Calculated properties

| Formula | System | Theory | Remark | Thermodynamically stable charge state with E<sub>F</sub> at the valence band maximum of amorphous Si<sub>3</sub>N<sub>4</sub> [e] | Thermodynamically stable charge state for E<sub>F</sub> at the a-Si<sub>3</sub>N<sub>4</sub> CBM [e] |
|---|---|---|---|---|---|
| interstitial nitrogen near the interface of SiO<sub>2</sub> on Si<sub>3</sub>N<sub>4</sub> | d = 1.7 Å from interface 1 into a-SiO<sub>2</sub>, bonding: 3 Si (q = +1), 2 Si (q = -3) | HISS | one site in one model; shallow levels aren't counted; includes a wider rearrangement of the stack; the defect moves or rebonds away from this site; its depth differs with its charge | 1 | -3 |
| H_i point defect near the interface of a-Al<sub>2</sub>O<sub>3</sub> on a-Si<sub>3</sub>N<sub>4</sub> | host a-Si<sub>3</sub>N<sub>4</sub>, depth from interface 2: 3.8 Å, bonded neighbors: 1 N at q = +1, 1 Si at q = -1 | HISS | one site in one model; shallow levels aren't counted; its depth differs with its charge | 1 | -1 |